Computed values

- Al3Co2Mg (P4/mmm, No. 123), using the MgRu2Al3 cell parameters: DFT (PBEsol) direction-averaged ρλ 19.63 10⁻¹⁶ Ω m², in-plane ρλ product 18.50 10⁻¹⁶ Ω m², bulk resistivity × MFP, c direction 22.36 10⁻¹⁶ Ω m²
- Hf2NbIrO8 (Cmm2): DFT (PBEsol) calculated energy gap 0.43 eV
- Li2O3Pt (C2/m, No. 12), +1.5% uniaxial deformation along [100]: DFT (r2SCAN) (remark: without LO-TO splitting) highest-frequency Γ mode without LO–TO splitting 605 1/cm
- Sr3OSe2 (P-3m1), on the lattice of Sr3OS2: hybrid DFT (HSE06) calculated smallest direct gap 3.455 eV
- Al5Sb3As2 (Cm): DFT (r2SCAN) calculated smallest direct gap 1.736 eV
- IrNb4 (I4/m, No. 87): HISS (remark: without LO-TO splitting) highest-frequency Γ mode without LO–TO splitting 279 1/cm
- ordered SrSe0.5Te0.5 (P4/mmm, No. 123): WC calculated smallest direct gap 1.844 eV
- CdInKMgS2Se2 (C2, No. 5): HISS volume 28.1 Å³ per atom